Computed values

compound; space group; case; theory; remark; result
(100) monoclinic B2 Ba2 Ni1 O6 surface; C2/m, No. 12; 12.3 Å film; DFT-HSE06; -; electron affinity 0.91 eV
MgRh2BiO6; R3; C substituting for O (3-fold site), 1 in 24; DFT-HSE06; doubtful: the cells may differ in a second way, such as a distortion that only some of them made, so their differences needn't come from the stated change; density of states within about 0.4 eV of the Fermi level 0.090 states/eV per atom
orthorhombic Ga1 O4 V1; Cmcm, No. 63; -; DFT-PBEsol; doubtful; mean electron effective mass 2.89 m_e
PdCu2; I4/mmm; (001) surface, 17.8 Å film; TM; -; density of states within about 0.2 eV of the Fermi level 0.317 states/eV per atom
(110) tetragonal Au1 Nb1 Rh1 surface; I4mm, No. 107; 9.5 Å film; DFT-r2SCAN; -; "mean distance to the nearest neighbour 2.586 Å; distance between the film's outermost nuclei 7.384 Å; shortest distance between two atoms 2.474 Å"
monoclinic Ge3 Mo2 Si1 Ta4 Zr2; C2, No. 5; -; MS-PBEl; doubtful: it includes the strain energy of another functional's geometry; formation energy -0.38 eV/atom
trigonal Fe5 Ge1; P-3m1, No. 164; Fe_Ge⁰, 36-atom cell, Fe-rich; r2SCAN+rVV10; doubtful: it includes the strain energy of another functional's geometry; formation energy -0.31 eV
monoclinic Cd3 K2 P4 Sn1; Cm, No. 8; -; DFT-PBEsol; -; bulk modulus 38 GPa
orthorhombic O4 Pb3; Pbam, No. 55; Cu_Pb (site 2 of 2), 1 in 12; r2SCAN+rVV10; -; "net spin moment of the cell 1 μB; largest spin moment on one atom 0.618 μB"
tetragonal Al8 Cu1 Pt2 Ru1; P422, No. 89; Ru_Pt⁰ (next to 8 Al and 2 Cu), 24-atom cell; DFT-HSE06; -; density of states within about 0.4 eV of the Fermi level 0.334 states/eV per atom
triclinic Ni3 Sb2 Sn2; P1, No. 1; Sb_Sn⁰ (6-fold site), 35-atom cell; DFT-PBEsol; -; density of states within about 0.4 eV of the Fermi level 0.436 states/eV per atom
Fe1 Ni1; -; (110) thin film, about 9 Å thick ({100} on the underlying cubic axes), with Ru for the outermost Fe; DFT-PBEsol; -; "density of states within about 0.2 eV of the Fermi level 1.340 states/eV per atom; spin polarisation near the Fermi level 5.67 %; largest spin moment on one atom 2.619 μB"
trigonal Cl3 H2 I1 La2; P3m1, No. 156; F_Cl (site 2 of 3), 1 in 12; MN12-SX; -; "calculated widest gap near the Fermi level 4.407 eV; calculated gap between filled and empty levels 4.407 eV"
monoclinic Hf2 O1 Zr1; C2, No. 5; -; DFT-r2SCAN; -; formation energy -1.52 eV/atom
cubic perovskite KFeF3; -; Sr_K, 1 in 8; DFT-PBEsol; -; "density of states within about 0.4 eV of the Fermi level 0.649 states/eV per atom; spin polarisation near the Fermi level -99.97 %; net spin moment of the cell 31 μB; largest spin moment on one atom 3.415 μB"
rhombohedral Ir1 Ni1 Sr1 Zn1; R3m, No. 160; V_Zn⁰, 32-atom cell; HSEsol; -; density of states within about 0.4 eV of the Fermi level 0.358 states/eV per atom